Simulation summary

When the reaction Ru(cymene)(chd) → C16H21Ru* + H* (by C-H scission; Ru(cymene)(chd) = (1,3-cyclohexadiene)(p-cymene)ruthenium) at a full inhibitor layer of acetylacetone (enol) (bound by Hacac → C5H7O2* + ½ H2; 2.5 per nm²), less one molecule per cell, on bare Ru(0001) (1.57 nm² cell) is calculated with r2SCAN+rVV10, the reacting C–H bond distance at the saddle point is 1.61 Å, the reacting H–Ru bond distance at the saddle point is 1.62 Å and the reacting C–Ru bond distance at the saddle point is 2.17 Å. When the reaction Ru(tmm)(CO)3 → C7H5O3Ru* + H* (by C-H scission; Ru(tmm)(CO)3 = tricarbonyl(trimethylenemethane)ruthenium) at a full inhibitor layer of pyridine (bound by pyridine → C5H4N* + ½ H2; 4.7 per nm²) on bare W(110) (1.48 nm² cell) is calculated with r2SCAN+rVV10 (remark: the inhibitors move aside, over an unknown barrier), the reacting C–H bond distance at the saddle point is 1.32 Å, the reacting H–W bond distance at the saddle point is 2.65 Å and the reacting C–W bond distance at the saddle point is 2.31 Å. We ran r2SCAN+rVV10 on the reaction Ru(EtCp)2 → C14H17Ru* + H* (by C-H scission; Ru(EtCp)2 = bis(ethylcyclopentadienyl)ruthenium) at a full inhibitor layer of hexafluoroacetylacetone (enol) (bound by Hhfac → C5HO2F6* + ½ H2; 2.7 per nm²) on clean (111) surface of copper (1.48 nm² supercell) (remark: the inhibitors move aside, over an unknown barrier) and found that its reacting C–H bond distance at the saddle point is 1.78 Å, its reacting H–Cu bond distance at the saddle point is 1.56 Å and its reacting C–Cu bond distance at the saddle point is 2.16 Å. When the reaction Hf(NMe2)4 → C8H23HfN4* + H* (by C-H scission; Hf(NMe2)4 = tetrakis(dimethylamido)hafnium) at a full inhibitor layer of butanethiol (bound by BuSH → C4H9S* + ½ H2; 5.9 per nm²), less one molecule per cell, on clean (110) surface of molybdenum (1.54 nm² supercell) is calculated with r2SCAN+rVV10 (remark: an unconfirmed saddle), the reacting C–H bond distance at the saddle point is 1.94 Å, the reacting H–Mo bond distance at the saddle point is 1.98 Å and the reacting C–Mo bond distance at the saddle point is 3.46 Å. When the reaction Hf(NMe2)4 → C8H23HfN4* + H* (by C-H scission; Hf(NMe2)4 = tetrakis(dimethylamido)hafnium) at a full inhibitor layer of acetylacetone (enol) (bound by Hacac → C5H7O2* + ½ H2; 2.4 per nm²) on clean (111) surface of platinum (1.67 nm² supercell) is calculated with r2SCAN+rVV10, the reacting C–H bond distance at the saddle point is 1.38 Å, the reacting H–Pt bond distance at the saddle point is 1.77 Å and the reacting C–Pt bond distance at the saddle point is 3.28 Å. We ran r2SCAN+rVV10 on the reaction Hf(NMe2)4 → C8H23HfN4* + H* (by C-H scission; Hf(NMe2)4 = tetrakis(dimethylamido)hafnium) at a full inhibitor layer of butanal (bound by butanal → C4H7O* + H*; 3.8 per nm²), less one molecule per cell, on clean (001) surface of C54-TiSi<sub>2</sub> (1.57 nm² supercell) (remark: the inhibitors move aside, over an unknown barrier; the slab has a lower form) and found that its reacting C–H bond distance at the saddle point is 1.94 Å, its reacting H–Ti bond distance at the saddle point is 1.94 Å and its reacting C–Si bond distance at the saddle point is 3.28 Å. We ran r2SCAN+rVV10 on the reaction Ru(tmm)(CO)3 → C7H5O3Ru* + H* (by C-H scission; Ru(tmm)(CO)3 = tricarbonyl(trimethylenemethane)ruthenium) at a full inhibitor layer of ethanol (bound by EtOH → C2H5O* + ½ H2; 5.4 per nm²) on bare Co(0001) (1.47 nm² cell) (remark: an unconfirmed saddle; the inhibitors move aside, over an unknown barrier) and found that its reacting C–H bond distance at the saddle point is 1.61 Å, its reacting H–Co bond distance at the saddle point is 1.57 Å and its reacting C–Co bond distance at the saddle point is 2.02 Å. We ran r2SCAN+rVV10 on the reaction RuCp2 → C10H9Ru* + H* (by C-H scission, on the surface's metal atoms; RuCp2 = bis(cyclopentadienyl)ruthenium) at a full inhibitor layer of bis(dimethylamino)dimethylsilane (bound by SiMe2(NMe2)2 → SiC4H12N* + C2H6N*; 1.1 per nm²), less one molecule per cell, on bare TiN(100) surface (1.78 nm² supercell) (remark: an unconfirmed saddle) and found that its reacting C–H bond distance at the saddle point is 1.50 Å, its reacting H–Ti bond distance at the saddle point is 1.97 Å and its reacting C–Ti bond distance at the saddle point is 2.32 Å.